Calculated properties

r²SCAN with a full core hole gives an O atom (neighbours Ga at 1.84 Å (which has 4 O), Zn at 1.94 Å (5 O), Zn at 2.31 Å (5 O), In at 2.34 Å (6 O)) in amorphous In-Ga-Zn-O (In:Ga:Zn = 1:3:6) (quenched structure 1, no defects, broadening of 1 eV, energy axis shifted so the ZnO peak matches experiment) (remark: such values missed their lab check; a learned potential made the glass) an O K-edge XANES peak energy (peak 5 of 5) of 543.9 eV.
r²SCAN with half a core hole gives an O atom (neighbours Ga at 1.91 Å (which has 5 O), In at 2.11 Å (5 O), In at 2.15 Å (6 O); 2.41 Å from the defect) at an O vacancy (charge 0; the missing O was bonded to 1 In and 3 Ga; nearest metals Ga at 1.8 Å, Ga at 2.3 Å, Ga at 2.3 Å, In at 2.4 Å and Ga at 3.6 Å) in amorphous InGaZnO$_{4}$ (a-InGaZnO$_{4}$) (smeared by 1 eV, energy axis anchored to the peak position measured for ZnO) (remark: such values missed their lab check; a learned potential made the glass; it may ionize in a larger cell) an O K-edge XANES peak energy (peak 5 of 5) of 544.6 eV.
LAK with a full core hole on r²SCAN geometries predicts that an O atom (neighbours Ga at 1.88 Å (which has 5 O), Zn at 1.92 Å (4 O), In at 2.10 Å (5 O)) in amorphous In-Ga-Zn-O (In:Ga:Zn = 1:1:2) (quenched structure 1, no defects, broadening of 1 eV, energy axis shifted so the ZnO peak matches experiment) (remark: such values missed their lab check; a learned potential made the glass) has an O K-edge XANES peak energy (peak 5 of 5) of 544.1 eV.